DFT results

FePt₂Zn (space group No. 123) was studied in BLYP (remark: doubtful: it includes the strain energy of another functional's geometry), where its formation energy equals -0.37 eV per atom.

SrIn (space group No. 166) (CuPt-type before relaxation) was studied in PET-OMAD-S (machine-learned potential), where its formation energy equals -0.21 eV per atom.